DFT results

| crystal | case | theory | remark | defect charge q for the Fermi level at that of the electrode [e] | Bader electrons gained by the electrode from the defect | length of the shortest bond formed by the H atom, with Hf [angstrom] | Bader charge of the H atom [e] |
|---|---|---|---|---|---|---|---|
| H_O in the TiN(001)/m-HfO2(010)/TiN(001) stack | 9.9 Å from the electrode's outer plane at interface 1, in the monoclinic HfO2, at a site bonded to 3 Hf, 9.4×10¹³ per cm² | HSE06 | one site in one model | 1 | 0.46 | 2.1 | -0.64 |